PET-OMAD-S (machine-learned potential) run on Ga3Cu12Ge (Fmm2) finished: ΔHf = -0.11 eV atom⁻¹
DFT (r2SCAN) run on Ga2AlAs3 (R3) finished: calculated maximum gap around the Fermi energy = 1.154 eV, calculated energy gap between occupied and unoccupied states = 1.154 eV
DFT-PBEsol run on scheelite-type YVO4 (I41/a) finished: ΔHf = -3.10 eV atom⁻¹
MS0 run on Al2Te2ClI (Cm) finished: calculated maximum gap around the Fermi energy = 2.233 eV, calculated energy gap between occupied and unoccupied states = 2.233 eV
hybrid DFT (HSE06) run on MnInI3(001) slab (C2/m), thickness t = 10.6 Å (remark: not the ground state) finished: VBM depth below vacuum = 6.27 eV
MACE-MPA-0 (machine-learned potential) run on AlCoLa2O6 (R-3) finished: C44 = 28.88 GPa, Poisson's ratio (Voigt–Reuss–Hill average) = 0.396, polycrystalline longitudinal elastic wave velocity vl = 5.232 km/s, S-wave velocity of the polycrystalline material = 2.172 km/s, ΘD (elastic) = 323.0 K
DFT-PBEsol run on AlAg3Au12 (P4/mmm), In replacing Au (InAu) (site 2 of 5), site fraction 1/24 finished: electronic density of states near the Fermi level (within about 0.4 eV) = 0.288 states/eV per atom
vdW-DF3-opt2 run on NiHf3Ge2(100) slab (Pnma), thickness t = 5.3 Å finished: work function = 4.44 eV
DFT (LDA) run on Sn2InMg7(100) slab (I4/mmm), thickness t = 9.6 Å finished: work function = 3.78 eV
DFT (r2SCAN) run on SrAl4O7 (C2/c), Hf substituting for Al (site 2 of 2), 1 in 8 finished: total magnetic moment per cell = 1 μB, highest spin magnetic moment among all atomic sites = 0.112 μB
DFT-PBEsol run on OsTl2NiO6 (Fm-3m), Ga replacing Ni (GaNi), site fraction 1/4 (remark: not the ground state) finished: ΔE_sub = -2.62 eV
DFT-PBEsol run on Mn3C2(0001) slab (R-3c), thickness t = 6.6 Å finished: magnetization M = 1.16 Bohr magnetons per atom
r2SCAN+rVV10 run on PtSn2S2Se4 (P3m1), P replacing S (PS) (next to 3 Pt), site fraction 1/8 finished: a = 3.743 Å, unit cell dimension c = 17.30 Å, average distance from the impurity site to the 3 nearest atoms = 2.397 Å, relative change in volume per atom = -0.912 %
r2SCAN+SOC run on famatinite Cu3SbS4, I replacing S (IS), site fraction 1/16 finished: electronic density of states near the Fermi level (within about 0.4 eV) = 0.299 states/eV per atom
hybrid DFT (HSE06) run on Ag3Zn4Al4 (P-1), (100) surface, 4.7 Å film finished: electronic density of states near the Fermi level (within about 0.2 eV) = 0.278 states/eV per atom
optPBE-vdW run on MoWTaSe6 (Cm), neutral antisite Mo on the Se sublattice (MoSe) (site 3 of 6), 27-atom cell, μi = μi(pure element) (remark: doubtful: it includes the strain energy of another functional's geometry) finished: E_f = 3.72 eV